Calculated properties

Compound, Symmetry, Theory, Result
AgAu3La3, Imm2, DFT (r2SCAN), imaginary part of the interband dielectric function at 3 eV 6.1; imaginary part of the interband dielectric function at 5 eV 6.3
Ni5Sn4Sr2, C2/m, DFT (r2SCAN), imaginary part of the interband dielectric function at 0.5 eV 58; imaginary part of the interband dielectric function at 0.75 eV 33; imaginary part of the interband dielectric function at 1 eV 28; imaginary part of the interband dielectric function at 1.25 eV 24; imaginary part of the interband dielectric function at 1.5 eV 19; imaginary part of the interband dielectric function at 2 eV 12
Al8Au4GaLa, I4/mmm, DFT (r2SCAN), imaginary part of the interband dielectric function at 0.5 eV 86; imaginary part of the interband dielectric function at 0.75 eV 50; imaginary part of the interband dielectric function at 1 eV 25; imaginary part of the interband dielectric function at 1.25 eV 14; imaginary part of the interband dielectric function at 1.5 eV 9.0; imaginary part of the interband dielectric function at 2 eV 11
MnMo3Ta4, P4/mmm, DFT (r2SCAN), imaginary part of the interband dielectric function at 0.5 eV 72; imaginary part of the interband dielectric function at 0.75 eV 35; imaginary part of the interband dielectric function at 1 eV 40; imaginary part of the interband dielectric function at 1.25 eV 30; imaginary part of the interband dielectric function at 1.5 eV 23; imaginary part of the interband dielectric function at 2 eV 19
CaWB3, P21/m, DFT (r2SCAN), imaginary part of the interband dielectric function at 3 eV 11; imaginary part of the interband dielectric function at 5 eV 7.8
CrMn2Pt, P4/mmm, DFT (r2SCAN), imaginary part of the interband dielectric function at 0.5 eV 3.6; imaginary part of the interband dielectric function at 0.75 eV 5.7; imaginary part of the interband dielectric function at 1 eV 8.9; imaginary part of the interband dielectric function at 1.25 eV 20; imaginary part of the interband dielectric function at 1.5 eV 36; imaginary part of the interband dielectric function at 2 eV 30
BaSr3Zn, Pm-3m, DFT (r2SCAN), imaginary part of the interband dielectric function at 3 eV 3.5; imaginary part of the interband dielectric function at 5 eV 1.8
AsB2Ca3Pd9, P-3m1, DFT (r2SCAN), imaginary part of the interband dielectric function at 3 eV 8.1; imaginary part of the interband dielectric function at 5 eV 4.7
CuNTi2, Cmcm, DFT (r2SCAN), imaginary part of the interband dielectric function at 3 eV 13; imaginary part of the interband dielectric function at 5 eV 8.5
PdRhSi2Y, I-4m2, DFT (r2SCAN), imaginary part of the interband dielectric function at 3 eV 7.9; imaginary part of the interband dielectric function at 5 eV 6.6
Mg2Cu2Si, C2/c, DFT (r2SCAN), imaginary part of the interband dielectric function at 3 eV 15; imaginary part of the interband dielectric function at 5 eV 4.7
Mn2FeGa, Fm-3m, DFT (r2SCAN), imaginary part of the interband dielectric function at 3 eV 15; imaginary part of the interband dielectric function at 5 eV 7.4
AlCuLa, Pnma, DFT (r2SCAN), imaginary part of the interband dielectric function at 3 eV 11; imaginary part of the interband dielectric function at 5 eV 7.2
IrPdSnZn, I-4m2, DFT (r2SCAN), imaginary part of the interband dielectric function at 0.5 eV 29; imaginary part of the interband dielectric function at 0.75 eV 25; imaginary part of the interband dielectric function at 1 eV 24; imaginary part of the interband dielectric function at 1.25 eV 15; imaginary part of the interband dielectric function at 1.5 eV 12; imaginary part of the interband dielectric function at 2 eV 12
AuNi2, Fd-3m, DFT (r2SCAN), imaginary part of the interband dielectric function at 0.5 eV 73; imaginary part of the interband dielectric function at 0.75 eV 44; imaginary part of the interband dielectric function at 1 eV 38; imaginary part of the interband dielectric function at 1.25 eV 28; imaginary part of the interband dielectric function at 1.5 eV 22; imaginary part of the interband dielectric function at 2 eV 18
MgNb4Ru5, P4/mmm, DFT (r2SCAN), imaginary part of the interband dielectric function at 0.5 eV 72; imaginary part of the interband dielectric function at 0.75 eV 56; imaginary part of the interband dielectric function at 1 eV 34; imaginary part of the interband dielectric function at 1.25 eV 29; imaginary part of the interband dielectric function at 1.5 eV 25; imaginary part of the interband dielectric function at 2 eV 29
Hf4InZn3, Pmmm, DFT (r2SCAN), imaginary part of the interband dielectric function at 3 eV 13; imaginary part of the interband dielectric function at 5 eV 8.2
Mg8Sc, I4/mmm, DFT (r2SCAN), imaginary part of the interband dielectric function at 0.5 eV 122; imaginary part of the interband dielectric function at 0.75 eV 114; imaginary part of the interband dielectric function at 1 eV 55; imaginary part of the interband dielectric function at 1.25 eV 36; imaginary part of the interband dielectric function at 1.5 eV 31; imaginary part of the interband dielectric function at 2 eV 18
beryllium, P63/mmc, DFT (r2SCAN), imaginary part of the interband dielectric function at 3 eV 17; imaginary part of the interband dielectric function at 5 eV 18
Ca2PdPtSn4, Amm2, DFT (r2SCAN), imaginary part of the interband dielectric function at 0.5 eV 37; imaginary part of the interband dielectric function at 0.75 eV 32; imaginary part of the interband dielectric function at 1 eV 17; imaginary part of the interband dielectric function at 1.25 eV 16; imaginary part of the interband dielectric function at 1.5 eV 16; imaginary part of the interband dielectric function at 2 eV 18
Ag2Pd2Pt, R-3m, DFT (r2SCAN), imaginary part of the interband dielectric function at 3 eV 9.1; imaginary part of the interband dielectric function at 5 eV 4.1
HfRu2Ta, P4/mmm, DFT (r2SCAN), imaginary part of the interband dielectric function at 0.5 eV 56; imaginary part of the interband dielectric function at 0.75 eV 38; imaginary part of the interband dielectric function at 1 eV 23; imaginary part of the interband dielectric function at 1.25 eV 18; imaginary part of the interband dielectric function at 1.5 eV 15; imaginary part of the interband dielectric function at 2 eV 15
CaPtSb, Pnma, DFT (r2SCAN), imaginary part of the interband dielectric function at 0.5 eV 21; imaginary part of the interband dielectric function at 0.75 eV 26; imaginary part of the interband dielectric function at 1 eV 20; imaginary part of the interband dielectric function at 1.25 eV 16; imaginary part of the interband dielectric function at 1.5 eV 8.7; imaginary part of the interband dielectric function at 2 eV 8.3
AsSiZr4, P4/mcc, DFT (r2SCAN), imaginary part of the interband dielectric function at 0.5 eV 51; imaginary part of the interband dielectric function at 0.75 eV 37; imaginary part of the interband dielectric function at 1 eV 33; imaginary part of the interband dielectric function at 1.25 eV 31; imaginary part of the interband dielectric function at 1.5 eV 24; imaginary part of the interband dielectric function at 2 eV 21